1. the gas-phase dissociative ionization e⁻ + RuO2(OH)2 → RuO(OH)2⁺ + O + 2 e⁻: r2SCAN-D4//ωB97X-D3(BJ) (remark: not checked against measurements) 0 K thermochemical limit for the reaction 13.61 eV
2. the gas-phase ion-pair formation e⁻ + SnI → Sn⁺ + I⁻ + e⁻: ωB97M-V//ωB97X-D3(BJ) (remark: not checked against measurements) 0 K thermochemical limit for the reaction 6.78 eV